Formula	Symmetry	Case	Functional	Remark	Magnetization M [Bohr magnetons per atom]
EuTl3	Pm-3m	-	EV93	-	1.79
BaMnF6	R-3m	-	DFT (PBEsol)	-	0.38
CsMnInCl<sub>6</sub>	P312	-	DFT (r2SCAN)	-	0.56
V<sub>2</sub>IrTe<sub>6</sub>(0 1 0)	C2/m	slab thickness = 5.9 Å	DFT (r2SCAN)	-	0.01
FePt<sub>2</sub>Au	P4/mmm	-	DFT (r2SCAN)	-	1.02
Ti<sub>5</sub>NbCo<sub>4</sub>(1 1 0)	P4/mmm	slab thickness = 8.3 Å	DFT (PBEsol)	-	0.03
Co<sub>2</sub>InAg<sub>3</sub>Cu<sub>4</sub>	Amm2	-	hybrid DFT (HSE06)	-	0.36
InFeTa<sub>2</sub>O<sub>8</sub>	Cm	-	DFT (PBEsol)	-	0.42
BaPbUCoO<sub>6</sub>	F-43m	-	PBEsol+U	-	0.30
CsOsF<sub>6</sub>	R-3m	-	mBJ	-	0.38
Ti<sub>3</sub>Rh<sub>6</sub>FeCo<sub>2</sub>	C2/m	-	BLYP	not the ground state	0.22
FeIr<sub>2</sub>Rh(1 0 0)	I-4m2	slab thickness = 5.6 Å	DFT (r2SCAN)	-	1.04
MnNi<sub>4</sub>Ge	-	thin (100)-oriented layer, thickness ≈ 11 Å, indices referred to the ordered cell, Fe substituted for the outermost Ni	DFT (PBEsol)	-	0.98
SmOBr(1 0 0)	P4/nmm	slab thickness = 3.9 Å	DFT (r2SCAN)	-	1.67
Ti3VTe8	R-3m	sheet, 2 layers	rVV10	-	0.10
NbCrS5	P21/m	-	DFT (r2SCAN)	-	0.38
YVO3	Pnma	(100) surface, 11.2 Å film	DFT (PBEsol)	-	0.40
TiPd<sub>3</sub>Zn<sub>2</sub>(1 0 1)	P4/mmm	slab thickness = 11.0 Å	HSE03	-	0.18
CsRb<sub>2</sub>CrF<sub>6</sub>	Fm-3m	-	DFT (r2SCAN)	-	0.30
Ce<sub>2</sub>O<sub>2</sub>S	P-3m1	-	DFT (PBEsol)	-	0.40
CoPt<sub>2</sub>Pd<sub>2</sub>	I4/mmm	-	AM05	-	0.61
VCo4Ga3	I4/mmm	(100) surface, 6.0 Å film	DFT (PBEsol)	-	0.00
CoCu<sub>5</sub>Al(1 0 0)	I4mm	slab thickness = 3.9 Å	hybrid DFT (HSE06)	-	0.30
K2TlFeO4	I-4	-	hybrid DFT (HSE06)	not the ground state	0.62